{"compound": "reaction Al(CH3CH(CH2)CH3)2(hfac)* → Al(CH3CH(CH2)CH3)(hfac)* + CH3CH(CH2)CH3* on Al/Cu-terminated θ-CuAl2(101)", "system": "hfac: hexafluoroacetylacetonate", "method": "harmonic transition-state theory on rev-vdW-DF2", "remark": "this method missed its lab check on barriers; the barrier may be far too high, as the top wasn't joined to the reactant; no saddle, as the path falls straight to the products; further bonds break past the saddle", "base-10 logarithm of the per-site reverse rate constant in s⁻¹ at 300 °C and unit coverages": 4.1, "common logarithm of the reaction probability per molecule striking the surface from the gas at 300 °C": 0.0}
{"compound": "gaseous IrOBr", "system": "name: bromooxoiridium", "method": "binary-encounter-Bethe (BEB) theory on G0W0 levels//ωB97X-D3(BJ)", "remark": "not checked against measurements", "Maxwellian-averaged ionization rate coefficient at an electron temperature of 2 eV [m³/s]": 3.4e-16, "Maxwellian-averaged ionization rate coefficient at an electron temperature of 3 eV [m³/s]": 2.7e-15, "Maxwellian-averaged ionization rate coefficient at an electron temperature of 5 eV [m³/s]": 1.7e-14, "Maxwellian-averaged ionization rate coefficient at an electron temperature of 10 eV [m³/s]": 8.4e-14}
{"compound": "o-HfO2", "space_group": "Pca21, No. 29", "system": "C_O–C_O complex, charge +1, spin 1/2, on the O site with 4 Hf at a mean 2.18 Å and the O site with 4 Hf at a mean 2.18 Å, about C1 symmetry, nucleus: C with 1 C at 1.31 Å and 4 Hf at 2.26 to 2.86 Å, part of the defect, 1.31 Å from the atom with the most spin", "method": "r²SCAN on HSE06 geometries", "remark": "the electron may be partly the host's own", "N↑ − N↓ in the atom's Voronoi cell [electrons]": 0.234}
{"compound": "a-InGaZnO (In:Ga:Zn = 1:3:2)", "system": "random atom, defect-free", "method": "HSE06 ΔSCF on r²SCAN geometries", "remark": "not checked against measurements; a learned potential made the glass", "Zn 2p ⟨ΔE_b⟩ over 16 sites (zero at the mean Zn binding energy of the film without defects) [eV]": -0.04, "Zn 2p core-level shift (CLS) from the mean Zn 2p BE of the defect-free film, minimum across 16 sites [eV]": -0.47, "Zn 2p core-level binding energy shift relative to the Zn average in the defect-free film (maximum over 16 sites) [eV]": 0.36, "1σ width of the Zn 2p core-level shift (CLS) distribution for 16 sites [eV]": 0.23, "ΔE_B(Zn 2p) relative to the Zn average in the defect-free film (mean of the 9 sites coordinated to 4 O) [eV]": -0.01}
{"compound": "CuAu-I AlGaAs2", "system": "point defect Sr_Ga, alloy with an ordered atomic arrangement", "method": "HSE06", "remark": "may be too deep; a lower state may be missing; a less sure level; not checked against measurements", "(+/0) donor level above the valence band [eV]": 0.14, "donor ionization energy (+/0) [eV]": 1.71, "acceptor ionization energy (0/-) [eV]": 0.50, "(0/-) acceptor level below the conduction band [eV]": 1.34}
{"compound": "SiI2N(CH3)2 adsorbed on Si/Ti-terminated Ti5Si3(0001)", "method": "rev-vdW-DF2", "remark": "this method missed its lab check; the program warned about an electronic state; some starts fell apart, so it may be short-lived", "formation energy relative to CH4(g), NH3(g), SiH4(g), HI(g) and H2(g) [eV]": -3.62}
{"compound": "an O vacancy near the interface of orthorhombic HfO2(100) on amorphous SiO2", "system": "0.6 Å into the amorphous SiO2 from interface 1, at a site bonded to 1 Hf + 1 Si", "method": "TASK", "remark": "one site in one model; the carrier is trapped on other atoms nearby; not converged with the cell's size; the same calculation in HSE06 missed its lab check", "effective correlation energy U for defect charge q = -1 [eV]": 0.10}
{"compound": "otherwise H-terminated Ge(001)-(2×1)", "system": "reaction I* + H* → HI(g) (recombinative desorption) at the two atoms of one dimer (Ge-I and Sn-H), 2.56 nm² surface cell", "method": "r²SCAN+rVV10", "remark": "not checked against measurements", "ΔE_rxn (separated products) [eV]": 2.06, "reaction energy to the adsorbed products, before desorption [eV]": 1.58, "ΔE_des of the gaseous product [eV]": 0.47}